Computed values

Si (elemental silicon), Cr–Zn complex (Cr_i–Zn_Si), charge -1, spin 5/2, about C3v symmetry, nucleus: Si with 4 Si at 2.36 to 2.41 Å and 1 Cr at 2.77 Å, 2.77 Å from the atom with the most spin, mean of 3 alike
functional: DD-PBE0 on HSE06 geometries
remark: the isotropic part lacks core polarization
²⁹Si isotropic hyperfine coupling constant: 2.63 MHz
²⁹Si dipolar hyperfine coupling T (A∥ = a_iso + 2T): -1.34 MHz

3C-SiC (space group F-43m), Mn on Si's site, 3C polytype, charge -1, spin 2, about Cs symmetry, nucleus: Si with 4 C at 1.83 to 1.89 Å, 3.11 Å from the atom with the most spin
functional: HSE06
remark: the isotropic part lacks core polarization
²⁹Si isotropic hyperfine coupling constant: -7.05 MHz
²⁹Si dipolar hyperfine coupling T (A∥ = a_iso + 2T): -0.50 MHz